| Compound | Space group | Functional | K0 [GPa] |
|---|---|---|---|
| Zr3V3N4 | R32 | DFT (PBEsol) | 244 |
| Al2NP | Pmn21 | DFT (PBEsol) | 119 |
| NaAsS2 | R-3m | vdW-DF-cx | 49 |
| Cu2Al2S3Te | C2 | PET-MAD-S 1.6 (machine-learned potential) | 73 |
| Cd4STe3 | I-42m | PET-MAD-S 1.6 (machine-learned potential) | 42 |
| RbNaLiAs | R3m | PET-OMat-S (machine-learned potential) | 14 |
| CaAlLaAg | P4mm | DFT (PBEsol) | 47 |
| ZnIn2GeO6 | R-3 | DFT (PBEsol) | 146 |
| Sc3Ir2Zn | P4/mmm | HSE06 hybrid DFT | 130 |
| ScInN2 | R-3m | DFT (PBEsol) | 196 |
| Li2BaSrP2 | P-3m1 | DFT (PBEsol) | 45 |
| LaLuCu2O2S2 | P4mm | DFT (PBEsol) | 99 |